DFT results

According to r²SCAN, an O atom (bonded to 1 In, 1 Ga and 1 Zn; 3.41 Å from the defect) at an O vacancy (charge 0; the missing O was bonded to 1 In, 1 Ga and 1 Zn; nearest metals Zn at 1.7 Å, Ga at 1.7 Å, In at 2.5 Å, Ga at 2.6 Å and In at 2.9 Å) in am-InGaZnO4 (remark: such values missed their lab check; a learned potential made the glass; includes a lasting rearrangement of the glass) has a ¹⁷O C_Q of -2.66 MHz and an EFG asymmetry parameter η of 0.84.
At the transition-state theory on r²SCAN+rVV10 level, one H2O molecule in SiO2 (amorphous, densified) (remark: not checked against measurements; the glass is a bond-switching model; may hold only below about 10^5 Pa; uncertain by an order of magnitude or more; a real film may be far more permeable; in some cells a lower path may be missing) shows a log10 of the permeability coefficient in mol/(m·s·Pa) at infinite dilution and 25 °C, median over 5 simulation cells of -28.1.
According to r²SCAN + T-matrix, Al-site Bi in alpha-Al2O3 (charge-neutral) (remark: not checked against measurements) has a frequency of resonant phonon scattering of 2.9 THz.
At the harmonic transition-state theory on optB88-vdW//rev-vdW-DF2 level, the reaction SiH2Cl2* → SiHCl2* + H* on Rh(111) (remark: the same calculation in rev-vdW-DF2 missed its lab check on barriers; it probably has a faster way to split; no saddle was found on the path; a reactant or product has no intact minimum) shows a log10 of the reverse rate constant in s⁻¹ at 300 °C, per site at unit coverages of -1.5.